{"formula": "ordered Zr0.5Ti0.5Si", "sg": "Pm", "xc": "DFT-PBEsol", "unit-cell edge length a [Å]": 5.137, "unit-cell edge length b [Å]": 3.702, "lattice parameter c [Å]": 13.43, "lattice angle β of the conventional cell [°]": 90.65}
{"formula": "YScInN3", "case": "(010) film, about 7 Å thick (on the ordered crystal's own axes), with Ga for the outermost Y", "xc": "DFT-PBE", "calculated min. direct gap [eV]": 0.498}
{"formula": "ordered Si0.5Ge0.5SSe", "sg": "P21/m", "xc": "PBE+D3(BJ)", "V/N [Å^3/atom]": 20}
{"formula": "NbTa2TiC4", "sg": "P2/m", "case": "neutral niobium vacancy (V_Nb), 32-atom cell", "xc": "rev-vdW-DF2", "electronic DOS in a window of about ±0.4 eV centered on the Fermi energy [states/eV per atom]": 0.271}